## hexagonal Ti3Ta2Si (#194)
PBEsol results
density of states within about 0.4 eV of the Fermi energy: 1.225 states/eV per atom

## monoclinic SnGeSiO6 (#3)
rigid-ion Morse (force field) results
volume: 18.0 Å³ per atom

## monoclinic yttrium monoaluminate (#12)
MACE-MPA-0 (machine-learned potential) results
remark: without LO-TO splitting
ω_max(Γ): 740 cm-1

## orthorhombic Al4PAs3 (#25), +1% equibiaxial strain in (001)
LAK results
volume: 23.1 Å³ per atom